Calculated properties

transition-state theory on r²SCAN+rVV10 run on amorphous SiO2 with a methylated surface, used as a model of SiOCH, having 2.8 Si-CH3 and 1.4 OH per square nanometer, phenylphosphonic acid adsorbed, surface cell area 1.45 nm², p = 10 Pa (remark: not checked against measurements; one patch of a glass that a learned potential made; the slab may have a lower form) finished: log10 of the equilibrium fractional coverage of the molecular (non-dissociated) precursor state at 250 °C, ignoring its reactions = -2.1
DD-PBE0 on HSE06 geometries run on diamond cubic Si (Fd-3m), Ga on Si's site next to interstitial C, charge 0, spin 1/2, about C2v symmetry, nucleus: Si with 4 Si at 2.35 to 2.36 Å, 8.95 Å from the atom with the most spin, mean of 4 alike (remark: rough, as it's sensitive to the k-mesh; the isotropic part lacks core polarization) finished: ²⁹Si isotropic hf coupling (A_xx + A_yy + A_zz)/3 = -5.18 MHz, ²⁹Si anisotropic hyperfine parameter b (with A∥ = a + 2b) = -0.23 MHz
r²SCAN+rVV10 run on bare (110)-oriented molybdenum surface, surface Mo atom (bonded to 10 Mo, and to O of the adsorbate; 0.1 Å above the adsorbate-free surface's top heavy atom; one of 2 alike) beside the adsorbed product of the step OMe* → H2C=O* + H* (earlier: OMe is adsorbed alone), surface coverage 0.89 nm⁻² (remark: the product may have lower forms) finished: length of the shortest molybdenum–molybdenum bond = 2.67 Å, upper end of the Mo–Mo bond-length range = 3.19 Å, surface–adsorbate Mo–O bond length = 2.20 Å
r²SCAN run on CuZn (Pm-3m), slip by [001] on (110) finished: magnitude of the slip displacement vector = 2.918 Å
harmonic transition-state theory on RPBE//rev-vdW-DF2 run on the reaction CH3CH* → CH2CH* + H* on Al/Ir-terminated IrAl(110) finished: log10 k_f(200 °C) in s⁻¹ = 6.6, log10 k_f(300 °C) in s⁻¹ = 7.7, log10 k_f(400 °C) in s⁻¹ = 8.4, log10 of the backward rate constant in site⁻¹ s⁻¹ at 300 °C and unit coverages = 3.6
RPBE run on molybdenum cobalt boride (Mo2CoB2) (Immm) (remark: not checked against measurements) finished: ballistic conductance per unit area across the (111) plane = 0.694 ×10¹⁵ S/m², mean ballistic G/A, averaged over all planes = 0.677 ×10¹⁵ S/m²
ωB97X-D3(BJ) run on MoO2Br2 + H2 → MoH(O)(OH)Br2 (addition, gas phase) finished: q_Hirshfeld(Mo) in the first reactant = 0.83 e, length of the reacting H–H bond in the second reactant = 0.76 Å, order of the reacting hydrogen-hydrogen bond in the second reactant from Mayer analysis = 1.00
PBE0-D3(BJ)//ωB97X-D3(BJ) run on the gas-phase dissociative electron attachment e⁻ + AsCl2(NEt2) → AsCl(NEt2)⁻ + Cl (remark: not checked against measurements) finished: thermochemical reaction threshold ΔE(0 K) = 1.99 eV
scalar-relativistic r²SCAN run on single gas-phase pair of neutral B and S atoms, unrestricted formalism, lowest electronic state obtained finished: difference between the numbers of majority- and minority-spin electrons at 0.7 Å = 1, difference between the numbers of majority- and minority-spin electrons at 0.8 Å = 1, difference between the numbers of majority- and minority-spin electrons at 0.9 Å = 1, difference between the numbers of majority- and minority-spin electrons at 1 Å = 1, difference between the numbers of majority- and minority-spin electrons at 1.1 Å = 1, difference between the numbers of majority- and minority-spin electrons at 1.2 Å = 1
PBE0-D3(BJ) on r²SCAN+rVV10 geometries run on P-doped silica glass (PSG, atomic P/Si = 1/8, Si32P4O74 supercell), reaction Si-O + HF → Si-F + H-O of one molecule with one Si-O bond, site selected as typical, Si–O distance 1.6 Å, first shell of 4 O for the attacked Si and 2 Si for the leaving O, Si–O–Si = 156° (remark: the glass is a bond-switching model) finished: computed E_g(Γ) before the molecule arrives = 7.79 eV, computed HOMO–LUMO gap of the reactant-complex cell at Γ = 7.82 eV, computed E_g (Γ point, TS) = 7.75 eV, computed band gap E_g of the simulation cell (Γ point, product) = 7.73 eV
r²SCAN+rVV10//rev-vdW-DF2 run on *CH2CH → *CH2C + *H over Ir(211) (remark: the same calculation in rev-vdW-DF2 missed its lab check) finished: reaction barrier measured from the adsorbed reactant = 0.52 eV
r²SCAN-D4/SMD//B3LYP-D4 with 12 explicit outer waters run on ligand exchange between [TaO(OH)4(H2O)]⁻ and HF yielding [TaF(OH)5]⁻ and H2O in aqueous solution (remark: not checked against measurements, and ωB97M-V/SMD's mean absolute error on binding constants is 1.8 log units) finished: logarithm of the equilibrium constant (log_10 K) at 25 °C = 6.4
r²SCAN run on additional Na atom in organosilicate glass (SiCOH) containing one CH3 group for every three Si, charge: +1, configurational average over supercells (remark: the glass is a bond-switching model) finished: Bader charge of Na at the migration saddle point = 0.93 e, net spin moment at the transition state of migration = 0 μ_B, d_min(Na–X), X = any atom, migration saddle point = 2.38 Å, strain energy of the glass at the transition state of migration = 0.40 eV
B3LYP-D4/C-PCM with no outer waters run on monocation [Ga(C7H3NO4)(H2O)3]⁺ in water solution, octahedral, singlet, ligand bound by 2 carboxyl O and 1 ring N; ligand, in any protonation state: dipicolinate finished: O–H bond length for the most positively charged H = 0.974 Å, E_ZPE = 453.9 kJ mol⁻¹, coordination number of the Ga center = 6
r²SCAN-D4/SMD//B3LYP-D4 run on aqueous cleavage of the Si-O bond of Si(OSiH3)F2-OSiH3 (a cluster model of SiO2) by water (helped by acetic acid), 1 M etchant, 3 more waters treated explicitly, associative channel (remark: this method missed its lab check) finished: Int3 adduct free energy vs. free reactants (25 °C) = 36.6 kJ mol⁻¹, G(TS4) − G(separated reactants) for Si-O cleavage at 25 °C = 39.7 kJ mol⁻¹, Gibbs free energy change from the separated reactants to the product complex at 25 °C = 25.0 kJ mol⁻¹
DD-r²SCAN run on monoclinic hafnium(IV) oxide, substitutional N impurity at the O site (N_O), O site with Hf coordination number 3 and average bond distance 2.08 Å, supercell moment 1 μB for charge +4, 0 μB for charge +3, metastable atomic arrangement for charge +4 (remark: it has rearranged away from the named sites; one charge is never the lowest (negative U); such values missed their lab check) finished: E_em^vert (e⁻ capture, initial q = +4) = 3.52 eV, Franck-Condon photoionization energy for electron release from charge +3 = 6.40 eV
r²SCAN run on amorphous In-Zn oxide (In:Zn = 1:1), O atom (bonded to 1 In and 3 Zn; 3.01 Å from the defect) at an O vacancy (charge +2; the missing O was bonded to 3 In and 1 Zn; nearest metals Zn at 2.1 Å, In at 2.4 Å, In at 2.6 Å, In at 2.7 Å and Zn at 2.8 Å) (remark: such values missed their lab check; a learned potential made the glass) finished: ¹⁷O quadrupole coupling constant (C_Q) = 4.03 MHz, quadrupolar asymmetry = 0.21
r²SCAN run on amorphous Ga-Zn-O with Ga:Zn = 2:1, Ga atom (neighbours O at 1.81, 1.82 and 1.84 Å; nearest metal Ga at 2.75 Å; 2.63 Å from the defect) at an O vacancy (charge +1; the missing O was bonded to 3 Ga; nearest metals Ga at 1.5 Å, Ga at 2.2 Å, Ga at 2.6 Å, Zn at 3.3 Å and Ga at 3.3 Å) (remark: a learned potential made the glass; this form is never the stable one in HSE06) finished: s-channel spin population in the atom's projector augmented-wave sphere = 0.044 electrons, atomic p spin population (PAW sphere) = 0.081 electrons, d spin density integrated over the atom's PAW sphere = 0.017 electrons
B2GP-PLYP-D3(BJ)//ωB97X-D3(BJ) run on gaseous CBrI2, name: bromodiiodomethyl radical (remark: not checked against measurements) finished: vertical ionization energy = 7.52 eV, vertical EA = 1.16 eV, adiabatic electron affinity (EA_a) = 2.34 eV, E(neutral) − E(anion) at the anion's equilibrium geometry = 3.10 eV
HSE06 ΔSCF on r²SCAN+rVV10 geometries run on gaseous acetic acid (AcOH), C atom (bonded to 3 H and C), isolated gas-phase molecule finished: C 1s XPS binding energy on the vacuum scale with single-line experimental calibration = 291.61 eV, C 1s CLS relative to C coordinated to 4 H in an isolated CH4 molecule = 0.77 eV
r²SCAN run on an O vacancy near the interface of orthorhombic Hf0.5Zr0.5O2(100) on amorphous SiO2, 0.7 Å into the orthorhombic Hf0.5Zr0.5O2 from interface 1, total charge 0, reaction: the O vacancy + H2 → 2 H on its cations (remark: one path at one site in one model; the start was held apart, and is no minimum; the H2 is bound to the site; a doubtful saddle; no saddle lies above both ends; more than one step, with one saddle converged; not checked against measurements) finished: forward activation energy = 0.00 eV
r²SCAN-D4//PBE0-D3(BJ) run on the gas-phase reaction Si(OMe)4 + H2S → Si(OMe)3(SH) + MeOH (remark: not checked against measurements) finished: reaction enthalpy at 298 K = 55.4 kJ mol⁻¹
scalar-relativistic r²SCAN run on an isolated pair of neutral Nb and Cs atoms, lowest electronic state found finished: E(next) − E(lowest) for the electron configurations found at R = 2.2 Å = 0.18 eV, E(next) − E(lowest) for the electron configurations found at R = 2.4 Å = 0.61 eV, E(next) − E(lowest) for the electron configurations found at R = 2.6 Å = 0.80 eV, E(next) − E(lowest) for the electron configurations found at R = 2.8 Å = 0.67 eV
PBEsol on HSE06 geometries run on 4H-carborundum, substitutional Cr impurity at the Si site (Cr_Si), 4H polytype, charge 0, spin 1, on the quasi-cubic site of Si, about C3v symmetry, nucleus: Cr with 4 C at 1.94 to 1.97 Å, part of the defect and with the most spin (remark: not checked against measurements) finished: ⁵³Cr quadrupole coupling constant = -3.54 MHz
LAK + Landauer transport run on O occupying an interstitial site at an asymmetric Σ = 75 grain boundary (52.2°, boundary planes (3 -4 0) and (2 -11 10)) in CsCl-type RuAl, ML-potential energy ranking 2 of 127 (1 = lowest energy), solute loading 0.75 atoms per nm² (remark: the same calculation in r2SCAN missed its lab check on pure metals' clean boundaries; it moved off that site as it relaxed) finished: excess specific resistance relative to the clean boundary = 0.089 fΩ m², area-specific resistance = 1.50 fΩ m², average electron reflection coefficient, incident from the (3 -4 0) grain = 67.0 %, average electron reflection coefficient, incident from the (2 -11 10) grain = 67.2 %, Landauer conductance per unit area = 0.4465 ×10¹⁵ S/m²
ωB97M-V//r²SCAN+rVV10 run on amorphous Si3N4 with 4.3 NH2 and 4.3 NH per nm², reaction N-H* + Hf(OiPr)4 → N-Hf(OiPr)3* + iPrOH (Hf(OiPr)4 = tetraisopropoxohafnium) at a full inhibitor layer of acetylacetone (enol) (bound by Hacac + NH2* → C5H7O2* + NH3; 3.4 per nm²), 1.16 nm² cell (remark: not checked against measurements; crowded by its periodic images; from a constrained structure, not a true saddle; its edge-sharing tetrahedra may be unusually reactive; one patch of a glass that a learned potential made; the slab has a lower form) finished: activation barrier from the adsorbed state = 5.35 eV
optB88-vdW//rev-vdW-DF2 run on an adlayer of NH on Co(0001), 0.85 nm² cell (remark: not checked against measurements) finished: adsorbate formation energy averaged over the layer, 1.2 nm⁻², with chemical potentials set by NH3(g) and H2(g) = -0.36 eV, adsorbate formation energy averaged over the layer, 4.7 nm⁻², with chemical potentials set by NH3(g) and H2(g) = -0.35 eV, adsorbate formation energy averaged over the layer, 7.1 nm⁻², with chemical potentials set by NH3(g) and H2(g) = -0.28 eV, adsorbate formation energy averaged over the layer, 9.4 nm⁻², with chemical potentials set by NH3(g) and H2(g) = -0.23 eV, adsorbate formation energy averaged over the layer, 11.8 nm⁻², with chemical potentials set by NH3(g) and H2(g) = 0.01 eV, adsorbate formation energy averaged over the layer, 14.1 nm⁻², with chemical potentials set by NH3(g) and H2(g) = 0.18 eV
rev-vdW-DF2 run on reaction CH3* → CH2* + H* on Al-terminated θ-CuAl2(001) precovered with 4.1 CH3 per nm², 1.46 nm² surface supercell (remark: not checked against measurements; the surface itself rearranges) finished: reaction energy E_rxn, non-interacting separate adsorbates = -0.18 eV
scalar-relativistic r²SCAN run on single gas-phase pair of neutral Ca and Zn atoms, lowest electronic state identified finished: highest occupied orbital eigenvalue ε_H at 0.2 Å = -3.71 eV, highest occupied orbital eigenvalue ε_H at 0.25 Å = -3.75 eV, highest occupied orbital eigenvalue ε_H at 0.3 Å = -3.71 eV, highest occupied orbital eigenvalue ε_H at 0.35 Å = -5.09 eV, highest occupied orbital eigenvalue ε_H at 0.4 Å = -5.45 eV, highest occupied orbital eigenvalue ε_H at 0.45 Å = -4.42 eV
PBEsol run on ZrO2 in the antipolar Pbca structure with a cation-site Ce doping level of 18.8%, zero stress, one Zr26Ce6O64 special quasirandom structure (SQS) (remark: not checked against measurements) finished: energy difference from the polar Pca2_1 phase, E − E(Pca2_1) = 1.6 meV per formula unit
B3LYP-D4/C-PCM with no outer waters run on monocation [Cr(C4H4O6)(H2O)4]⁺ in water solution, octahedral, quartet, ligand bound by 1 alcohol O and 1 carboxyl O, protonated at alcohol O and carboxyl O; ligand, in any protonation state: L-tartrate finished: highest ν_harm = 3805 cm^-1
RPBE ΔSCF on r²SCAN+rVV10 geometries run on bare CoSi2(111), ending in a Si-Co-Si trilayer, I atom (bonded to Co and Si of the surface) of reacted HI (split into I (on Co and Si) and H (on Co)), coverage 0.91 per nm² (remark: not checked against measurements; other products may be lower) finished: I 3d5/2 core-level shift (CLS) from I bound to H in gas-phase HI after conversion to the vacuum scale by adding the adsorbate-free surface's work function = -3.11 eV